Q: What does r2SCAN+rVV10 give for the (110) surface of Ti2CrIr in Fm-3m (6.4 Å film)?
A: The calculated band gap is 0.00 eV.

Task: estimate the GW (G₀W₀@r2SCAN) result for Ag2HgGeTe3S in P1.
Answer: calculated band gap 0.82 eV

Task: estimate the HSEsol result for La3Pd6Zn2Al in P-3m1.
Answer: calculated band gap 0.00 eV

Task: estimate the BEEF-vdW result for monoclinic ScY4SiTe5 in C2/m, no. 12.
Answer: calculated band gap 0.00 eV

Task: estimate the HSE result for tetragonal HgKCsTe in P4_222, no. 93.
Answer: calculated band gap 2.36 eV

Task: estimate the GAM result for the (010) surface of Au9Sn in C2/m (8.3 Å film).
Answer: calculated band gap 0.00 eV

Task: estimate the HSE03 result for the (100) orthorhombic Cu2Ni3Co surface in Pmn2_1, no. 31 (d_slab = 3.7 Å).
Answer: calculated band gap 0.00 eV

As measured, GaAs0.5Sb0.5 (alloy, F-43m) has a band gap of 0.81 eV.
Q: What does evGW0@r2SCAN give for chalcopyrite-ordered Ga2AsSb?
A: The calculated band gap is 1.27 eV.

Q: What does LDA give for the (001) surface of MgAgBi in P4/nmm (6.9 Å film)?
A: The calculated band gap is 0.00 eV.

Task: estimate the r2SCAN+SOC result for the (001) orthorhombic GaIrGe2 surface in Cmcm, no. 63 (d_slab = 11.7 Å).
Answer: calculated band gap 0.00 eV

Q: What does HISS give for the (11-20) trigonal InScN2 surface in P3m1, no. 156 (d_slab = 7.1 Å)?
A: The calculated band gap is 2.62 eV.

Task: estimate the HSE result for the (100) tetragonal Cu3Au4 surface in I4/mmm, no. 139 (d_slab = 7.3 Å).
Answer: calculated band gap 0.00 eV

Q: What does HSE give for the (100) tetragonal Pd7Mo surface in I4/mmm, no. 139 (d_slab = 5.8 Å)?
A: The calculated band gap is 0.00 eV.

Q: What does HSE give for the (010) orthorhombic SnAgNi2 surface in Ama2, no. 40 (d_slab = 9.6 Å)?
A: The calculated band gap is 0.00 eV.

Task: estimate the r²SCAN result for a (11-20) film of MoRuGe (about 8 Å thick (on the ordered crystal's own axes), with W for the outermost Ru).
Answer: calculated band gap 0.00 eV

Q: What does HSE give for the (10-10) surface of V2Ru in P-3m1 (10.7 Å film)?
A: The calculated band gap is 0.00 eV.

Task: estimate the HSE result for monoclinic Sr3Si2As4 in C2/c, no. 15.
Answer: calculated band gap 1.56 eV

Task: estimate the HSE06+D3 result for monoclinic Ge3As2P in C2/m, no. 12.
Answer: calculated band gap 1.14 eV

Q: What does LDA give for a (0001) surface slab of Sn3Cu2 (approximately 13 Å thick)?
A: The calculated band gap is 0.00 eV.

Task: estimate the HSE06+D3(BJ) result for an ultrathin sheet of monoclinic W3Ta2S10 in Cm, no. 8 (N = 2 layers).
Answer: calculated band gap 0.00 eV

Task: estimate the HSE result for the (110) surface of MgPd8 in I4/mmm (11.7 Å film).
Answer: calculated band gap 0.00 eV

Q: What does GGA-PBEsol give for the (010) orthorhombic VCa2O4 surface in Pbam, no. 55 (d_slab = 4.6 Å)?
A: The calculated band gap is 0.54 eV.

Task: estimate the HSE result for orthorhombic Zr2ScP in Cmcm, no. 63.
Answer: calculated band gap 0.00 eV

Task: estimate the r2SCAN+rVV10 result for SrNi2F6 in C2/m.
Answer: calculated band gap 3.34 eV

Experimentally, bulk IrSbAs (phase not stated) has a band gap of 0.4 eV (ceramic, approximate thermal gap, sintered sample, data up to 800 K, resistivity versus temperature).
Task: estimate the GGA-PBEsol result for the (110) monoclinic IrSbAs surface in P2_1/c, no. 14 (d_slab = 8.5 Å).
Answer: calculated band gap 0.00 eV

Task: estimate the GGA-PBEsol result for the (100) tetragonal In4Hf3 surface in P4/mbm, no. 127 (d_slab = 15.2 Å).
Answer: calculated band gap 0.00 eV

Q: What does HSEsol give for a (010) film of CaMgO2 (about 9 Å thick, with Cd for the outermost Mg)?
A: The calculated band gap is 3.33 eV.

Measurements on bulk TiNi (phase not stated) find a band gap of 0 eV (metallic, no gap).
Q: What does HSEsol give for the (010) orthorhombic TiNi surface in Pnma, no. 62 (d_slab = 8.1 Å)?
A: The calculated band gap is 0.00 eV.

Q: What does optB86b-vdW give for tetragonal Al4Ni in I4/mmm, no. 139?
A: The calculated band gap is 0.00 eV.

Q: What does HSE give for the (11-20) rhombohedral LiN3 surface in R-3m, no. 166 (d_slab = 6.5 Å)?
A: The calculated band gap is 5.50 eV.

Task: estimate the r2SCAN+D3(BJ) result for the (110) orthorhombic PtCuSb surface in Cmce, no. 64 (d_slab = 9.8 Å).
Answer: calculated band gap 0.00 eV

Q: What does LDA give for a sheet of PdGeSe4 in P2/m (2 layers) (remark: doubtful: the gap is so narrow that the bands may be crossed or inverted)?
A: The calculated band gap is 0.14 eV.